DFT results

Within ωB97M-V with measured sublimation enthalpies, the reaction Ru(acac)2(CO)2(g) + 5 O2(g) → Ru(s) + 4 CO2(g) + 8 CO(g) + 7 H2(g) (acac: acetylacetonate) (remark: this method missed its lab check) is found to have a ΔHr at 298 K of -13.60 eV.

a Ge dangling bond with mixed back-bonding (two Si, one Ge) near SiO₂-covered relaxed Si₀.₅Ge₀.₅(001) (0.5 Å into the Si0.5Ge0.5 from interface 2, total charge +1, reaction: Ge-H + H in a bond of the channel → bare Ge + H2) was studied in r²SCAN (remark: one path at one site in one model; the same calculation in HSE06 missed its lab check), where its ETS relative to isolated DB⁰ + H₂(g) + h⁺ at the Si₀.₅Ge₀.₅ VBM equals 1.33 eV and its energy of the reaction end point, taking the isolated charge-neutral dangling bond plus H₂(g) plus a hole at the Si₀.₅Ge₀.₅ VBM as zero equals 0.46 eV.

MgZnO₂ (Pmc2₁) with 3.12% Nb on the Zn site, 6.6×10²⁰ Nb atoms/cm³ (ordered alloy, periodic array of neutral dopants, at the undoped r2SCAN lattice, no spin-orbit coupling) was studied in r²SCAN (remark: not checked against measurements), where its centroid of the minority-spin Nb d resonance in the conduction band, measured from the valence band maximum equals 5.44 eV, its E_min − E_VBM of the minority-spin Nb d level in the conduction band equals 5.26 eV, its highest energy of the minority-spin Nb d-like states in the conduction band above the top of the valence band equals 5.94 eV, its occupancy of the minority-spin Nb d level in the conduction band equals 0.0 % and its fraction on the niobium atom of the minority-spin Nb d level in the conduction band equals 57 %.

Within optB86b-vdW on r²SCAN geometries, vacancy-mediated K diffusion in Ti₂AlC (space group P6₃/mmc) (on Al's site, paired with a vacancy of Al) (remark: the same calculation in r2SCAN missed its lab check; a structure wasn't relaxed in its final electronic state; diffusion in real samples may be far faster) is found to have a diffusion activation energy at the equilibrium vacancy concentration, bulk Al reference of 3.49 eV.

The Ca(Ga)–Zn(Ga) center in monoclinic gallia (charge -1, spin 1/2, on the Ga site with 4 O at a mean 1.84 Å and the Ga site with 6 O at a mean 2.00 Å, about C1 symmetry, nucleus: Ga with 4 O at 1.83 to 1.87 Å, 3.38 Å from the atom with the most spin) was studied in r²SCAN on HSE06 geometries, where its e²qQ/h for ⁶⁹Ga equals -17.7 MHz and its local spin population from Voronoi analysis equals -0.002 electrons.

An O atom (bonded to 1 In and 3 Zn at 1.95 to 2.21 Å) in amorphous 1:1:4 indium-gallium-zinc oxide (defect-free, quenched sample 6) was studied in LAK on r²SCAN geometries (remark: such values missed their lab check; a learned potential made the glass), where its ¹⁷O quadrupole coupling constant (C_Q) equals -1.81 MHz.

Within r²SCAN molecular dynamics, the recoil ejection of CuH from the surface of initially bare Cu(111), then modified (added H: 1.5 per nm²) (kick along the outward normal to the group CuH as a whole with ligands that it shared with its neighbours, which has 9 Cu-Cu and 2 H-Cu bonds to the surface and whose Cu lies 0.96 Å below the highest atom, 0.66 nm² cell at 0 K, one trajectory after a recoil of 4.856 eV) is found to have a potential energy gained by the system at time 13.99 fs of 0.34 eV, a potential energy gained by the system at time 29.39 fs of 0.99 eV, a potential energy gained by the system at time 44.79 fs of 1.74 eV, a potential energy gained by the system at time 62.39 fs of 2.60 eV, a potential energy gained by the system at time 82.19 fs of 3.36 eV and a potential energy gained by the system at time 110.79 fs of 4.01 eV.

γ-InSe (R3m) with Br on 3.12% of the Se sites (5.3×10²⁰ cm⁻³) (bulk layered crystal, periodic array of neutral dopants, site beside 3 In (in its layer's upper half, along z), at the undoped r2SCAN+rVV10 lattice, site symmetry 3m, no spin-orbit coupling) was studied in r²SCAN on r²SCAN+rVV10 geometries (remark: the same calculation in HSE06 missed its lab check; another form is close in energy, and other methods may prefer it), where its free-carrier optical mass for light polarised along c (rigid-band host, equal electron concentration) equals 0.324 mₑ and its conductivity effective mass perpendicular to c (pristine host, rigid-band model, same electron density) equals 0.357 mₑ.

Within rev-vdW-DF2//r²SCAN+rVV10, the reaction O(surface) + H2S(g) → S(surface) + H2O(g) on bixbyite Y₂O₃(111) − 3.1 O/nm² + 3.1 S/nm² (exchange on the bare surface) (1.94 nm² cell) (remark: not checked against measurements) is found to have a mean ΔE_rxn from zero up to this coverage of 0.04 eV and a ΔEr averaged over the coverage interval starting at 1.5 nm⁻² and ending at this coverage of 0.19 eV.

Within DD-PBE0 on HSE06 geometries, a Ru(Ga) center in gallium(III) nitride (charge +2, spin 1/2, about Cs symmetry, nucleus: Ru with 4 N at 1.88 to 1.93 Å, part of the defect and with the most spin) (remark: transition-metal guests' couplings missed their lab check; the orbital term is left out, and may be large) is found to have an isotropic HFCC of ¹⁰¹Ru of 51.3 MHz and an axial component b of the ¹⁰¹Ru hyperfine tensor (A∥ = A_iso + 2b) of -28.9 MHz.

Within rev-vdW-DF2, SiH₃N(CH₃)₂* → N(CH₃)₂* + SiH₃* on NbSi₂(10-12) with Si termination and a CH₃ precoverage of 7.8 per nm² (1.53 nm² cell) (remark: this method missed its lab check on clean surfaces' barriers; the saddle has no imaginary mode on a rigid slab; the surface itself rearranges; the layer rearranges into a higher form than its reference, and a lower one may exist; may include a further rebuilding of the surface; it binds differently on the clean surface) is found to have an ETS(covered) − ETS(clean), both relative to the gas phase of 2.47 eV.

A C atom (in a molecule with no bond to the surface; bonded to 2 C and 2 Co) of intact adsorbed dicobalt hexacarbonyl tert-butylacetylene on α-cristobalite SiO₂(101) with 4.9 Q³ silanols/nm² (coverage 0.61 per nm²) was studied in r²SCAN on r²SCAN+rVV10 geometries, where its ground-state Bader charge of C equals -0.34 e, its QTAIM charge of C in the presence of the core hole, including the hole's charge equals -1.19 e and its Bader electrons gained by the adsorbate upon core-hole creation (overestimates the charge transfer) equals 0.04.

Within r²SCAN+rVV10//rev-vdW-DF2, NH3 adsorbed on Mo(110) precovered with 1.7 acac per nm² (1.75 nm² cell, acac: acetylacetonate) (remark: the same calculation in rev-vdW-DF2 missed its lab check on clean surfaces; the search may have missed a lower arrangement of the layer) is found to have a ΔE_ads (negative for stable adsorption) of -1.12 eV.

An O atom (bonded to 2 Ga and 1 Zn; 3.96 Å from the defect) at interstitial H (charge -1; as H on metal; nearest metals Zn at 1.6 Å, Ga at 1.8 Å, Ga at 2.7 Å, Ga at 2.8 Å and Ga at 2.8 Å) in amorphous Ga-Zn mixed oxide with a molar Ga-to-Zn ratio of 5:1 was studied in r²SCAN (remark: such values missed their lab check; a learned potential made the glass; usually not the lowest form at this charge), where its ¹⁷O quadrupole coupling constant (C_Q) equals 4.67 MHz and its asymmetry parameter of the nuclear quadrupole interaction equals 0.81.

Os on Zr's site in ZrB2 (space group P6/mmm) (rich limits set by the pure elements or spontaneous vacancies, ignoring other compounds) was studied in PBEsol on r²SCAN geometries (remark: not checked against measurements; may not be converged with the cell's size), where its Os impurity formation energy in the Zr-rich limit, referenced to bulk Os equals 5.16 eV and its Os impurity formation energy in the B-rich limit, referenced to bulk Os equals 1.91 eV.

Within r²SCAN, an O atom (bonded to 2 In and 2 Ga; 3.47 Å from the defect) at interstitial H (charge +1; as a hydroxyl; nearest metals Ga at 2.5 Å, Ga at 2.6 Å, Ga at 2.8 Å, Ga at 2.9 Å and In at 3.1 Å) in amorphous In-Ga oxide (In:Ga = 1:2) (remark: not checked against measurements; a learned potential made the glass; includes a lasting rearrangement of the glass; without the cell's charged background, about 0.2 eV higher per unit of positive charge; with the core hole its sign may differ) is found to have an O 1s XPS binding energy shift (initial-state approximation) referenced to the mean of all O sites in the defect-free film of 0.17 eV and a change in the atom's initial-state O 1s binding energy on introducing the defect of 0.38 eV.